Simulation summary

Compound  Symmetry  Case  Method  Calculated energy gap [eV]
MgZnSe2  Cm  +2.4% uniaxial strain along [001]  HSE06@PBE  2.75